First-principles data

compound & system & theory & remark & segregation energy from the film center, negative if favorable [eV per Sr] \\
\hline
freestanding (-111)-oriented monoclinic Hf$_{0.5}$Zr$_{0.5}$O$_2$ (P21/c) thin film with a thickness of 6 cation layers & Hf and Zr in alternate planes, with 2 H2O taken up on each face, doped with 1 Sr for Hf and 1 O vacancy per 44 Å² cell, dopants in the outermost cation layer at the face with the higher vacuum level before doping & r²SCAN+rVV10 & this method missed its lab check & -2.230 \\